Computed values

Crystal  Symmetry  System  Theory  Result
orthorhombic Nb₂CN  Pmmn  (0 1 0) surface, 6.6 Å thick layer  GGA-PBEsol  avg. NN distance rNN 2.131 Å; film thickness (nucleus to nucleus) 4.612 Å; closest atom–atom distance 2.025 Å
triclinic SiO₂ (silicon dioxide)  P1  N atom occupying an O lattice site (N_O) (site 5 of 8), doped with 6.25% nitrogen  GGA-PBEsol  a 4.956 Å; unit-cell edge length b 7.080 Å; lattice parameter c 7.186 Å; average distance from the impurity site to the 2 nearest atoms 1.688 Å; ΔV_atom/V_atom 0.830 %
orthorhombic ordered NiGe₀.₅Si₀.₅  Pmc2₁  (0 1 0) surface, 11.2 Å thick layer  GGA-PBEsol  avg. NN distance rNN 2.283 Å; film thickness (nucleus to nucleus) 9.806 Å; closest atom–atom distance 2.218 Å
tetragonal PbSnTe₂  P4/mmm  (1 1 0) surface, 9.6 Å thick layer  GGA-PBEsol  IP 4.11 eV